Calculated properties

r2SCAN gives Zr5CTe3 (space group Pmm2, no. 25) a shear modulus of 58 GPa and a Young's modulus E of 147 GPa. r2SCAN+rVV10 predicts that Pt8CuAg15 (space group Cm, no. 8) has a magnetization M of 0.0 μ_B/atom. r2SCAN+rVV10 gives SrMnGe (space group P4/nmm, no. 129) a shear modulus of 37 GPa and a Young's modulus E of 88 GPa. r2SCAN gives Hf2MoC3 (space group P6_3/mmc, no. 194) a volume per atom of 12 Å3/atom. r2SCAN predicts that K2HfO3 (space group Pnma, no. 62) has a mass density of 4.79 g/cc, an energy above the lowest-energy combination of other phases of 6 meV atom⁻¹ and an E_coh per atom of 5.50 eV/atom. r2SCAN gives ZnBeS2 (space group Pmn2_1, no. 31) a shear modulus of 48 GPa and a Young's modulus E of 121 GPa. rev-vdW-DF2 predicts that NaBiMg2ZnTe5 (space group R3m) has a volume per atom of 33 Å3/atom. r2SCAN+U predicts that LuBi3O6 (space group P-1) has a magnetization M of 0.0 μ_B/atom.